Na2TlSbSe3 (P213) by r2SCAN+rVV10 → average volume per atom 27.2 Å³/atom
Cs2NaScH6 (Fm-3m) by r²SCAN → ρ 3.09 g/cc, energy above the convex hull of competing phases 21 meV atom⁻¹, cohesive energy per atom 2.43 eV/atom